Computed values

Formula  Case  Functional  Remark  E(separated products) − E(separated reactants) [eV]
As dangling bond (backed by three Ga) near the interface of HfO2 on GaAs(110)  1.2 Å into the GaAs from interface 2, the lower (110) face of GaAs against HfO2, total charge 0, reaction: As• + H2 → As-H + H  HSE06  one path at one site in one model; the dangling bond's spin starts on another atom; not checked against measurements  1.53
Si dangling-bond defect backed by Ge, O and Si, one each, near the interface of HfO2/SiO2 on Si0.5Ge0.5(001) strained to Si  0.7 Å into the Si0.5Ge0.5 from interface 1, the upper (001) face of Si0.5Ge0.5 against SiO2, total charge 0, reaction: Si• + HF → Si-F + H  HISS  one path at one site in one model; an end point may not be fully relaxed; not checked against measurements  -0.16
Ge dangling bond with three Ge back-bonds in the near-interface region of Ge(001) covered by HfO2  0.7 Å into the Ge from interface 2, the lower (001) face of Ge against HfO2, total charge 0, reaction: Ge• + H2 → Ge-H + H  RPBE  one path at one site in one model; an end point may not be fully relaxed; not checked against measurements  1.73
a Si dangling bond (backed by two Si and one O) near the interface of Al2O3 on Si(001)  0.6 Å into the Si from interface 2, the lower (001) face of Si against Al2O3, total charge 0, reaction: Si• + HCl → Si-Cl + H  HSE06  one path at one site in one model; an end point may not be fully relaxed; not checked against measurements  0.43
gallium dangling bond back-bonded to three nitrogen atoms near the interface of SiO2 on polar Al0.25Ga0.75N faces  0.6 Å into the Al0.25Ga0.75N from interface 1, the metal face, (0001), of Al0.25Ga0.75N against SiO2, total charge 0, reaction: Ga• + HCl → Ga-Cl + H  r2SCAN+rVV10  one path at one site in one model; may include a change elsewhere in the stack; not checked against measurements  -0.22